Formula	Symmetry	System	Theory	Remark	Result
an isolated pair of neutral Ag and Cs atoms	-	lowest electronic state found, relative to the separate atoms	scalar-relativistic CCSD(T)	not checked against measurements	interaction potential at an internuclear distance of 1.6 Å 22.50 eV; interaction potential at an internuclear distance of 1.8 Å 9.837 eV; interaction potential at an internuclear distance of 2 Å 4.038 eV; interaction potential at an internuclear distance of 2.2 Å 1.279 eV; interaction potential at an internuclear distance of 2.4 Å -0.120 eV; interaction potential at an internuclear distance of 2.6 Å -0.874 eV
an adlayer of C2H5 on Al/Rh-terminated RhAl(110)	-	1.01 nm² cell	optB88-vdW//rev-vdW-DF2	not checked against measurements	average formation energy per adsorbate with respect to CH₄ and H₂ gases, 7.9 adsorbates/nm² 1.69 eV; average formation energy per adsorbate with respect to CH₄ and H₂ gases, 8.9 adsorbates/nm² 1.90 eV
aminated monoclinic HfO₂(001) slab with 3.8 NH₂ and 3.8 OH per nm², both in bridge sites	-	C atom (in C6H18HfN3; bonded to 3 H and N; one of 6 alike) of the adsorbed product of the step N-H* + Hf(NMe2)4 → N-Hf(NMe2)3* + HNMe2, θ = 0.95 nm⁻²	HSE06 ΔSCF on r2SCAN+rVV10 geometries	not checked against measurements; the surface is metastable, as it has a lower form; the product may have lower forms	core-level shift (CLS) of C 1s referenced to the C atom with 3 H and one N as nearest neighbors in an isolated Hf(NMe2)4 molecule -1.22 eV
the reaction Al(N(CH3)2)3I* → Al(N(CH3)2)3* + I* on Al-terminated Al3Ta(110)	-	-	harmonic transition-state theory on optB88-vdW//rev-vdW-DF2	the same calculation in rev-vdW-DF2 missed its lab check on barriers	base-10 logarithm of the forward reaction rate constant in s⁻¹ at 200 °C 7.2; base-10 logarithm of the forward reaction rate constant in s⁻¹ at 300 °C 8.3; base-10 logarithm of the forward reaction rate constant in s⁻¹ at 400 °C 9.1; lg(k_rev/s⁻¹) at 300 °C, site-normalised, unit coverages 2.3
amorphous In-Zn oxide (In:Zn = 5:1)	-	In atom (bonded to 5 O at 2.04 to 2.35 Å), defect-free, quenched sample 2	HSE06 on r2SCAN geometries	such values missed their lab check, which had only other elements; a learned potential made the glass	C_Q (e²qQ/h) of ¹¹⁵In 282 MHz
H-capped Si(100)-(2×1) dimer surface, one H per dimer atom, after Br substitution of 0.8 H per square nanometre	-	lateral cell area of 1.18 nm²	HSE06//r2SCAN+rVV10	r2SCAN+rVV10 missed its lab check on level shifts	change in vacuum level on surface modification, aligned to the potential in the slab interior 0.22 eV
am-InGaZnO₄	-	Zn atom (neighbours O at 1.89, 1.93 and 1.99 Å; nearest metal Ga at 2.91 Å; 2.24 Å from the defect) at an O vacancy (charge +1; the missing O was bonded to 2 In, 1 Ga and 1 Zn; nearest metals In at 2.0 Å, Zn at 2.2 Å, Ga at 2.3 Å, In at 2.8 Å and Zn at 3.2 Å)	r2SCAN meta-GGA	not checked against measurements; a learned potential made the glass; it may ionize in a larger cell; the isotropic part lacks core polarization; this form is never the stable one in HSE06	⁶⁷Zn isotropic hyperfine parameter A_iso 61.0 MHz; ⁶⁷Zn hyperfine tensor eigenvalue closest to zero 55.2 MHz; principal ⁶⁷Zn hyperfine coupling constant of intermediate magnitude 57.6 MHz; principal value of A(⁶⁷Zn) with the largest magnitude 70.1 MHz
SiO₂ etching in water (cluster Si(OSiH₃)₂F-OSiH₃, Si-O bond broken by 2 HF)	-	3 extra explicit H2O, [preassociated etchant] = 1 M, associative alternative to the lowest-energy path found	ωB97M-V/SMD//B3LYP-D4	this method missed its lab check	ΔG‡(25 °C, largest rise from reactants or any earlier minimum) 57.7 kJ/mol
Ag substituting for Al at the Σ3 (112)[1-10] symmetric tilt grain boundary in CsCl-type RuAl	-	1.15 solute atoms per nm²	DFT (PBEsol)	not checked against measurements; a lower, rearranged form isn't counted	lowest segregation energy relative to the same kind of site in bulk RuAl (negative if bound) -0.58 eV
reaction Mo(N(CH3)2)(NH2)* + H* → Mo(NH2)* + HN(CH3)2* on Mo/N-terminated β-Mo2N(001)	-	-	harmonic transition-state theory on rev-vdW-DF2	this method missed its lab check on barriers; the saddle is only one stage's, and another may be higher; DFT didn't follow the whole path	common logarithm of the rate constant of the forward reaction in s⁻¹ per site, at 200 °C and unit coverages -5.4; common logarithm of the rate constant of the forward reaction in s⁻¹ per site, at 300 °C and unit coverages -2.1; common logarithm of the rate constant of the forward reaction in s⁻¹ per site, at 400 °C and unit coverages 0.2; lg(k_rev/s⁻¹) at 300 °C, site-normalised, unit coverages 8.5
alpha-quartz SiO2	P3221	F on O's site next to a vacancy of O, charge 0, spin 1/2, about C1 symmetry, nucleus: O with 2 Si at 1.62 to 1.65 Å, 1.65 Å from the atom with the most spin, the higher in isotropic coupling's size of 2 such	HSE06 hybrid DFT	-	local p-channel spin population (PAW-sphere projection) 0.039 electrons
breakdown of Ti(C₆H₆)(NH₃) already adsorbed on N/Ti-terminated TiN(100) into Ti(NH₃)* and C₆H₆*	-	-	RPBE//rev-vdW-DF2	this method puts whole depositions too far uphill	reaction energy at infinite separation of the adsorbed species 1.30 eV
gaseous W(CO)(PH3)⁺	-	sextet, cation of: carbonyl(phosphine)tungsten	ωB97M-V//ωB97X-D3(BJ)	the doublet is spin-contaminated, so the true gap may differ much	electronic energy of the doublet state relative to the sextet state 0.80 eV
an O vacancy holding one H in amorphous In-Ga-Zn oxide (In:Ga:Zn = 1:2:1)	-	mean over sites	HSE06 (relaxed in HSE06) + transition-state theory with r2SCAN prefactors	a learned potential made the glass; not checked against measurements; in r2SCAN it would probably ionise first at some sites	log10 of the hop rate (s⁻¹) for the lowest-barrier jump of metal-bound H to form a hydroxyl, charge state +1, 100 °C -2.9; log10 of the hop rate (s⁻¹) for the lowest-barrier jump of metal-bound H to form a hydroxyl, charge state +1, 250 °C 1.7; log10 of the hop rate (s⁻¹) for the lowest-barrier jump of metal-bound H to form a hydroxyl, charge state +1, 400 °C 4.3
GaN(101̄0) with NH₂ and H coadsorbed one per site on all first-layer Ga and N atoms respectively	-	band of the antisymmetric Ga-N stretch of NH bonded to three Ga (mixed with the skeletal bend at NH bonded to three Ga; skeletal bend at Ga bonded to four N; 11 modes per cell), lateral cell size 1.0 nm²	rev-vdW-DF2	less sure, as it couples to atoms that were held	harmonic vibrational frequency (intensity-weighted average) 567 cm⁻¹
S occupying Co sites at the coincidence-lattice interface of CoAl(110) against Si-terminated SiC(111) of the 3C polytype	-	A = 0.90 nm² per solute, coincidence lattice of 8:11 surface meshes, azimuthal rotation 12.4°, SiC strained by 3.1% and -3.3%	RPBE	the same calculation in r2SCAN missed its lab check; an idealized interface, with no sites tried inside the SiC; the host has moments that may be an artifact; the interface was relaxed in a higher electronic state	solute-induced change in the work of separation per solute atom in the Rice-Wang model, solute on the CoAl side after fracture (negative = embrittling) -1.47 eV
the reaction CH3C(CH3)CH3* → CH3C(CH2)CH3* + H* on N-terminated ε-TaN(10-11)	-	-	RPBE//rev-vdW-DF2	-	transition-state energy relative to the adsorbed reactant 0.06 eV
GeSi₃	P4̄m2	Ir_{Si}, ordered alloy, 1c site with 4 Si nearest neighbors at an average distance of 2.36 Å	G0W0@r2SCAN + r2SCAN relaxation energies	spin-orbit coupling matters here, and is left out; less sure for a partly filled d or f shell; not converged with the cell's size; not checked against measurements	E(+1/0) - E_VBM 0.53 eV
polar orthorhombic (Pca2_1) Hf₀.₅Zr₀.₅O₂, Gd on 12.5% of cation sites, Ti on 6.25% of cation sites, compensating O vacancies on 3.12% of O sites	-	cell and ions relaxed to zero stress, single Hf₁₃Zr₁₃Gd₄Ti₂O₆₂ SQS cell, single-domain state, 1 along the long axis, 3 along P measured from the fluorite phase	r2SCAN+rVV10	the polar phase is strongly distorted	clamped-ion contribution to the piezoelectric constant e33 0.46 C m⁻²; internal-strain term of e33 -1.19 C m⁻²; clamped-ion elastic constant C33 433 GPa
reaction H2* → 2 H* on Ru(0001) precovered with 2.5 chd per nm²	-	1.59 nm² cell, chd: 1,3-cyclohexadiene	harmonic transition-state theory on r2SCAN+rVV10//rev-vdW-DF2	the same calculation in rev-vdW-DF2 missed its lab check on clean surfaces' barriers	lg(k_rev/s⁻¹) at 300 °C, site-normalised, unit coverages 6.7; decadic logarithm of the reactive sticking coefficient at 300 °C in the absence of blocking by the layer 0.0
amorphous ZrSiO4	-	reaction Zr-O + H2O → Zr-OH + H-O of one molecule with one Zr-O bond, at the bond with the lowest transition state found	r2SCAN on r2SCAN+rVV10 geometries	barely checked against measurements; a learned potential made the glass; probably about 0.2 eV too low, to judge by coupled cluster on molecules; the search is unsure in glasses with a metal; the attacked bond doesn't fully break	activation energy relative to the molecule's lowest-energy state next to the bond 0.40 eV
amorphous carbon hydrogenated to 36 at.% H (model composition C₉₆H₅₄)	-	one Xe atom	transition-state theory on r2SCAN+rVV10	not checked against measurements; the glass is a bond-switching model; uncertain by an order of magnitude or more; a real film may be far more permeable; in some cells the gas is partly an ion, which semilocal DFT favours	log10 of the permeability coefficient in mol/(m·s·Pa) at infinite dilution and 25 °C, median over 5 simulation cells -86.0; log10 of the permeability coefficient in mol/(m·s·Pa) at infinite dilution and 200 °C, median over 5 simulation cells -59.5; log10 of the permeability coefficient in mol/(m·s·Pa) at infinite dilution and 400 °C, median over 5 simulation cells -46.1
gas-phase reaction Ta(nPr)Cl4 → TaCl4 + nPr	-	-	PBE0-D3(BJ)	-	Ta-C bond length to the leaving ligand in the reactant 2.135 Å; summed Wiberg-Mayer bond order to the departing ligand 0.91; relaxed force constant of the dissociating bond 201 N/m; q_Bader(leaving ligand) in the reactant -0.31 e; De to unrelaxed fragments 321 kJ/mol
LuAu4	I4/m	r2SCAN structure	r2SCAN + SOC + Boltzmann transport with a constant relaxation time	the same calculation in r2SCAN missed its lab check on Hall coefficients for a constant mean free path	ordinary low-field Hall coefficient RH for B ∥ a at 295 K (negative for electrons) 1.67 ×10⁻¹⁰ m³/C; 295 K low-field ordinary Hall coefficient (B along c, electrons negative, holes positive) -1.32 ×10⁻¹⁰ m³/C; 295 K ordinary Hall coeff. (low field, avg. over directions, − for electrons, + for holes) 0.675 ×10⁻¹⁰ m³/C
bare Cu(111) surface versus a methylated amorphous SiO₂ surface used to model SiOCH, with 2.8 Si-CH₃ and 1.4 OH per nm²	-	initial uptake of bis(cyclopentadienyl)ruthenium after the inhibitor acetylacetone (enol) (100 Pa; a full layer wherever it stays), p_precursor = 10 Pa	transition-state theory on r2SCAN+rVV10 (no better than guessing on published processes)	this method missed its lab check on sticking probabilities; first steps on ideal surfaces, not a film's selectivity; one patch of a glass that a learned potential made; the slab may have a lower form; this approach missed its lab check on selectivity; uptake on Cu(111) is rough; uptake on SiOCH may be too low	orders of magnitude by which uptake on Cu(111) is faster than on SiOCH at 150 °C 10.2; orders of magnitude by which uptake on Cu(111) is faster than on SiOCH at 250 °C 7.5; orders of magnitude by which uptake on Cu(111) is faster than on SiOCH at 350 °C 5.7
SiH₃N(CH₃)₂* → N(CH₃)₂* + SiH₃* on Si-terminated NiSi₂(111)	-	-	harmonic transition-state theory on optB88-vdW//rev-vdW-DF2	the same calculation in rev-vdW-DF2 missed its lab check on barriers; only an estimate, as no saddle converged	base-10 logarithm of the forward reaction rate constant in s⁻¹ at 200 °C 8.7; base-10 logarithm of the forward reaction rate constant in s⁻¹ at 300 °C 9.4; base-10 logarithm of the forward reaction rate constant in s⁻¹ at 400 °C 9.8; lg(k_rev/s⁻¹) at 300 °C, site-normalised, unit coverages 2.8; log10 of the reaction probability per gas-surface collision at 300 °C -1.0
COOH* on Ni/Si-terminated NiSi(111)	-	-	rev-vdW-DF2	this method missed its lab check	reaction energy to form it from the gases H₂O, CH₄ and H₂ 1.04 eV
MoCl₅ on fluorinated monoclinic ZrO₂(1̄11) with 18.0 F/nm²	-	adsorbed as the whole molecule, 0.75 per square nanometre	HSE06-D3//r2SCAN+rVV10	not checked against measurements; the surface is metastable, as it has a lower form; a bond of the surface opens	adsorption energy E_ads (negative = exothermic) -0.98 eV
a-Ta₂O₅ slab with 4.7 surface OH per nm²	-	reaction O-[C5H13O2Si]* + Ru(EtCp)2 → O-Ru(EtCp)* + [C5H13O2Si]EtCp (Ru(EtCp)2 = bis(ethylcyclopentadienyl)ruthenium) at a full inhibitor layer of trimethoxy(propyl)silane (bound by Si(nPr)(OMe)3 + H* → SiC5H13O2* + CH4O; 1.6 per nm²), less one molecule per cell,, lateral cell area: 1.27 nm²	rev-vdW-DF2//r2SCAN+rVV10	not checked against measurements; from a constrained structure, not a true saddle; one patch of a glass that a learned potential made; the slab has a lower form	TS energy relative to separated reactants 4.33 eV; Ea from the adsorbed state 5.35 eV
gas-phase dissociative electron attachment e⁻ + BMe2(iPr) → BMe(iPr) + CH3⁻	-	-	r2SCAN-D4//ωB97X-D3(BJ)	not checked against measurements	thermochemical threshold Eth(0 K) 4.20 eV
Be-doped, O-deficient tetragonal ZrO₂ (P42/nmc) with Be on 9.38% of cation sites and compensating vacancies on 4.69% of O sites	-	zero pressure, one Zr₂₉Be₃O₆₁ SQS	DFT-LDA	not checked against measurements; the tetragonal cell is distorted, and is tetragonal only on average	shortest lattice parameter of the pseudocubic cell 5.032 Å; intermediate axis length of the pseudocubic unit cell 5.058 Å; longest pseudocubic lattice parameter 5.076 Å
Ge	Fd-3m	cleavage through a sheet of interstitial H in the (111) plane, 3.58 H per nm² or 1 per 2 primitive cells of the plane, neutral cell, cut between atomic planes 2.46 Å apart	r2SCAN meta-GGA	not checked against measurements	change in work of separation per H solute atom vs. the undoped crystal, without surface relaxation -2.04 eV; ideal cleavage strength (rigid separation) 9.28 GPa; relative change in maximum cleavage stress compared with the pristine crystal -45.1 %